Simulation summary

tetragonal LaC2 [I4/mmm], (001) surface, 13.1 Å film; PBE+D3(BJ); density of states N(E) averaged over approximately E_F ± 0.2 eV: 0.332 states/eV per atom
FeTi, film, in (110) orientation,, thickness of about 8 Å, with substitution of the outermost Fe by Ru; rev-vdW-DF2; density of states N(E) averaged over approximately E_F ± 0.2 eV: 0.738 states/eV per atom